Simulation summary

F on N's site with added H near the interface of SiO2 on the polar faces of GaN (3.2 Å deep in GaN, interface 1, Ga-face (0001) GaN/SiO2) was studied in r²SCAN (remark: one site in one model; one charge is only metastable; its depth differs with its charge; the same calculation in HSE06 missed its lab check), where its defect transition level (+2/+1) above E_V of GaN equals -0.39 eV.
Within TASK, a V_O–H complex near the Al2SiO5/GaN(0001) interface (0.8 Å deep in a-Al2SiO5 on Ga-face GaN (0001), interface 1) (remark: one site in one model; one charge is only metastable; the passivant doesn't stay bonded at the defect; the same calculation in HSE06 missed its lab check) is found to have a defect transition level (+3/+2) above E_V of GaN of 3.79 eV and a defect transition level (+2/+1) above E_V of GaN of -1.25 eV.
Within r²SCAN, an N dangling bond (backed by two Si) near the interface of Si3N4 on the polar faces of GaN (2.5 Å into the amorphous Si3N4 from interface 2, the N face, (000-1), of GaN against Si3N4) (remark: one site in one model; the same calculation in HSE06 missed its lab check) is found to have a defect transition level (+1/0) above E_V of GaN of 1.13 eV and a defect transition level (0/-1) above E_V of GaN of 1.52 eV.